| Crystal | Space group | Method | Remark | Magnetic moment per atom [μB per atom] |
|---|---|---|---|---|
| tetragonal CsK₂VS₄ | P-4 | r2SCAN+rVV10 | - | 0.00 |
| tetragonal zinc aluminum selenide | I-42m | DFT-HSE06 | - | 0.00 |
| monoclinic TiVNi₂Si₂ | P2₁/m | DFT-r2SCAN | - | 0.00 |
| brucite magnesium hydroxide | P-3m1 | r2SCAN+rVV10 | - | 0.00 |
| cubic Zr₄Rh₅Sn₄ | P-43m | DFT-r2SCAN | - | 0.07 |
| orthorhombic W₂RhIr₂B₅ | Imm2 | DFT-r2SCAN | - | 0.00 |
| monoclinic Hg₃(AsO₄)I | Pc | DFT-r2SCAN | - | 0.00 |
| UGeTe | P4/nmm | DFT-r2SCAN | the magnetic order is undecided | 0.76 |